DFT results

According to GGA-PBE, the AgAl3 (010) surface (space group C2/m) (7.4 Å film) has a vacuum work function of 4.06 eV.